Within DFT-PBE, PtNi$_5$Al$_2$ (space group #166) is found to have a computed VBM–CBM gap of 0.00 eV.
Within PET-OMat-S (machine-learned potential), Pt$_7$Au (space group #225) is found to have a compression modulus of 234 GPa.